First-principles data

1. a-InGaZnO$_4$ model prepared by cooling at 270 K/ps, O atom (bonded to 3 Ga and 1 Zn; to 2 Ga and 1 Zn without the defect; 3.66 Å from the defect) at interstitial H (charge -1; as a hydroxyl; nearest metals Zn at 2.3 Å, In at 2.5 Å, In at 2.6 Å, In at 2.7 Å and In at 2.9 Å): LAK on r2SCAN geometries (remark: such values missed their lab check; a learned potential made the glass; metals trap two of the electrons, and in HSE06 such forms are almost never as stable as charge +1) quadrupole coupling C_Q of ¹⁷O 2.42 MHz